{"formula": "hexagonal WC", "xc": "r²SCAN", "calculated band-gap energy [eV]": 0.00, "expt.": "band gap = 0 eV (a metal, no gap)"}
{"formula": "CaPdBi intermetallic", "sg": "Pnma, no. 62", "xc": "r²SCAN", "calculated band-gap energy [eV]": 0.00}